Simulation summary

When Fe6Co2MnNi (space group P4mm) is calculated with mBEEF (remark: doubtful: it includes the strain energy of another functional's geometry), the heat of formation is -0.1 eV/atom.
We ran DFT-r2SCAN on monoclinic AgNbO3 (space group C2/m) and found that its calculated band gap Eg is 2.2 eV. Experimentally, AgNbO3 (phase not stated) has a band gap of 2.7 eV.
We ran DFT (LDA) on Re3Pt (space group Pm-3m) and found that its density of states within about 0.2 eV of the Fermi energy is 0.878 states/eV per atom and its average Fermi velocity is 4.780 10⁵ m/s.
When rhombohedral InAl3NSb3 (space group R3m) is calculated with SevenNet-l3i5 (machine-learned potential), the Voigt–Reuss–Hill shear modulus is 13.32 GPa, the aggregate Young's modulus Y (VRH) is 36.82 GPa, the elastic constant C11 is 62.58 GPa, the elastic constant C12 is 45.52 GPa, the elastic constant C13 is 39.83 GPa and the elastic constant C33 is 98.41 GPa.